DFT results

| Compound | System | Method | Remark | Intensity-weighted band centre (harmonic) [cm⁻¹] |
|---|---|---|---|---|
| α-quartz SiO2(10-10) with a vicinal silanol density of 7.6 nm⁻² | band of the Si-O stretch of OH bonded to Si (the lower in wavenumber of 2 such; 5 modes per cell), 1.3 nm² cell | DFT-PBEsol | such values missed their lab check in r2SCAN+rVV10 | 888 |